DFT results

formula & case & functional & mean harmonic wavenumber weighted by IR intensity [cm⁻¹] & harmonic vibrational frequency upon H-to-D isotopic substitution [cm⁻¹] \\
\hline
otherwise H-terminated Si(110) & band of the bend of GeH bonded to Ge and two Si (2 modes per cell) at the reacting site before the step GeH3* → GeH* + H2(g) (at two bonded surface atoms (Ge-GeH3 and Ge-H)), slab model with a cell area of 1.3 nm² & r2SCAN+rVV10 & 579 & 416 \\